DFT results

Formula  Space group  Method  Result
SrNi4Cu8  I4/mmm  PBEsol  c33 258.1 GPa; c44 46.93 GPa; ν (Hill average) 0.318
Ba6IrPtAu2  R3  PBEsol  c33 37.22 GPa; c44 13.59 GPa; ν (Hill average) 0.344
KBiSTe  R3m  PBEsol  c33 49.58 GPa; c44 20.27 GPa; ν (Hill average) 0.263; longitudinal sound speed in the polycrystalline material 3.264 km s⁻¹; aggregate shear-wave velocity V_S 1.852 km s⁻¹; θ_D from elastic constants 195.2 K
CsBiSTe  R3m  PBEsol  c33 57.62 GPa; c44 20.38 GPa; ν (Hill average) 0.274; longitudinal sound speed in the polycrystalline material 3.031 km s⁻¹; aggregate shear-wave velocity V_S 1.690 km s⁻¹; θ_D from elastic constants 172.4 K
Cd2Sc3Ag  P4/mmm  r²SCAN  c33 98.41 GPa; c44 58.56 GPa; ν (Hill average) 0.289; longitudinal sound speed in the polycrystalline material 4.590 km s⁻¹; aggregate shear-wave velocity V_S 2.498 km s⁻¹; θ_D from elastic constants 299.8 K
YScAu2Ga2  P-3m1  PBEsol  c33 132.5 GPa; c44 46.23 GPa; ν (Hill average) 0.279; longitudinal sound speed in the polycrystalline material 4.302 km s⁻¹; aggregate shear-wave velocity V_S 2.381 km s⁻¹; θ_D from elastic constants 295.7 K
CaPd4Sn2  I4/mcm  PBEsol  c33 170.5 GPa; c44 42.88 GPa; ν (Hill average) 0.404; longitudinal sound speed in the polycrystalline material 4.197 km s⁻¹; aggregate shear-wave velocity V_S 1.682 km s⁻¹; θ_D from elastic constants 211.8 K
YScSi  I4/mmm  PBEsol  c33 188.7 GPa; c44 45.14 GPa; ν (Hill average) 0.233; longitudinal sound speed in the polycrystalline material 5.947 km s⁻¹; aggregate shear-wave velocity V_S 3.507 km s⁻¹; θ_D from elastic constants 412.4 K
CoCuO3  R-3  PBEsol  c33 279.6 GPa; c44 42.25 GPa; ν (Hill average) 0.377; longitudinal sound speed in the polycrystalline material 6.889 km s⁻¹; aggregate shear-wave velocity V_S 3.064 km s⁻¹; θ_D from elastic constants 496.2 K
La2RuIr3  P6_3/mmc  PBEsol  c33 279.9 GPa; c44 44.95 GPa; ν (Hill average) 0.347; longitudinal sound speed in the polycrystalline material 4.348 km s⁻¹; aggregate shear-wave velocity V_S 2.107 km s⁻¹; θ_D from elastic constants 266.6 K
La2AgSn2  P4/mbm  PBEsol  c33 112.1 GPa; c44 53.30 GPa; ν (Hill average) 0.304
Ti2NbSb  P4/mmm  PBEsol  c33 278.9 GPa; c44 75.90 GPa; ν (Hill average) 0.279; longitudinal sound speed in the polycrystalline material 5.695 km s⁻¹; aggregate shear-wave velocity V_S 3.155 km s⁻¹; θ_D from elastic constants 402.4 K
Ta3Cu2Al3  P3m1  PBEsol  c33 276.8 GPa; c44 47.22 GPa; ν (Hill average) 0.319; longitudinal sound speed in the polycrystalline material 4.659 km s⁻¹; aggregate shear-wave velocity V_S 2.402 km s⁻¹; θ_D from elastic constants 316.4 K
VMoSi  P-62m  PBEsol  c33 319.1 GPa; c44 131.8 GPa; ν (Hill average) 0.305; longitudinal sound speed in the polycrystalline material 7.178 km s⁻¹; aggregate shear-wave velocity V_S 3.802 km s⁻¹; θ_D from elastic constants 531.5 K
ordered HfAs0.5P0.5  P6_3/mmc  PBEsol  c33 253.1 GPa; c44 140.2 GPa; ν (Hill average) 0.256; longitudinal sound speed in the polycrystalline material 4.982 km s⁻¹; aggregate shear-wave velocity V_S 2.854 km s⁻¹; θ_D from elastic constants 358.5 K
TiNb7Al4C4  P3m1  HSE06  c33 312.4 GPa; c44 146.3 GPa; ν (Hill average) 0.218
Pt8Cu  I4/mmm  r²SCAN  c33 337.4 GPa; c44 99.26 GPa; ν (Hill average) 0.361
TiPd7  I4/mmm  PBEsol  c33 267.6 GPa; c44 105.9 GPa; ν (Hill average) 0.337; longitudinal sound speed in the polycrystalline material 5.170 km s⁻¹; aggregate shear-wave velocity V_S 2.567 km s⁻¹; θ_D from elastic constants 351.6 K
SrCa2LaIr  P4/mmm  PBEsol  c33 107.2 GPa; c44 16.86 GPa; ν (Hill average) 0.275
Hf3Zr3GaBi2  P-62m  HSE06  c33 159.0 GPa; c44 69.77 GPa; maximum zone-centre phonon frequency ω_max of the modelled cell 275.3 cm^-1; ν (Hill average) 0.265; longitudinal sound speed in the polycrystalline material 4.299 km s⁻¹; aggregate shear-wave velocity V_S 2.430 km s⁻¹
BeCd4Se4S  I-4  PBEsol  c33 76.85 GPa; c44 28.92 GPa; maximum zone-centre phonon frequency ω_max of the modelled cell 460.9 cm^-1; energy of mixing ΔE_mix (reference states: BeCd4Se5 and BeCd4S5, both in space group I-4) 4.527 meV per atom; ν (Hill average) 0.342; longitudinal sound speed in the polycrystalline material 3.989 km s⁻¹
TiSn4Se10  P-3m1  rVV10  c33 34.31 GPa; c44 8.49 GPa; ν (Hill average) 0.288
MoRh6Ga  P4/mmm  r²SCAN  c33 410.4 GPa; c44 185.1 GPa; ν (Hill average) 0.281; longitudinal sound speed in the polycrystalline material 6.168 km s⁻¹; aggregate shear-wave velocity V_S 3.402 km s⁻¹; θ_D from elastic constants 469.6 K
AgCu5  P4/mmm  PBEsol  c33 171.4 GPa; c44 85.06 GPa; ν (Hill average) 0.364; longitudinal sound speed in the polycrystalline material 4.765 km s⁻¹; aggregate shear-wave velocity V_S 2.202 km s⁻¹; θ_D from elastic constants 320.2 K
Y4Zn3Sn  R-3m  PBEsol  c33 128.2 GPa; c44 32.76 GPa; ν (Hill average) 0.277; longitudinal sound speed in the polycrystalline material 4.348 km s⁻¹; aggregate shear-wave velocity V_S 2.415 km s⁻¹; θ_D from elastic constants 282.4 K
KCaAs  P4/nmm  PBEsol  c33 38.92 GPa; c44 6.21 GPa; ν (Hill average) 0.299; longitudinal sound speed in the polycrystalline material 3.815 km s⁻¹; aggregate shear-wave velocity V_S 2.043 km s⁻¹; θ_D from elastic constants 212.9 K
chalcopyrite cadmium silicon arsenide  -  PBEsol  c33 86.90 GPa; c44 43.81 GPa; ν (Hill average) 0.294; longitudinal sound speed in the polycrystalline material 4.665 km s⁻¹; aggregate shear-wave velocity V_S 2.520 km s⁻¹; θ_D from elastic constants 291.3 K
MgSc3Ir2  P4/mmm  PBEsol  c33 86.73 GPa; c44 56.17 GPa; ν (Hill average) 0.247; longitudinal sound speed in the polycrystalline material 4.338 km s⁻¹; aggregate shear-wave velocity V_S 2.514 km s⁻¹; θ_D from elastic constants 311.8 K
Mo3Ge2Si4  I4/mmm  PBEsol  c33 469.8 GPa; c44 190.2 GPa; ν (Hill average) 0.167
Ti2Co2Pd  P4/mbm  PBEsol  c33 268.5 GPa; c44 71.55 GPa; ν (Hill average) 0.349; longitudinal sound speed in the polycrystalline material 5.867 km s⁻¹; aggregate shear-wave velocity V_S 2.827 km s⁻¹; θ_D from elastic constants 401.9 K
SrAlSi2  P-3m1  PBEsol  c33 82.62 GPa; c44 42.15 GPa; ν (Hill average) 0.253
La6AlSb2  P-62m  PBEsol  c33 67.85 GPa; c44 21.78 GPa; ν (Hill average) 0.346; longitudinal sound speed in the polycrystalline material 3.373 km s⁻¹; aggregate shear-wave velocity V_S 1.636 km s⁻¹; θ_D from elastic constants 174.5 K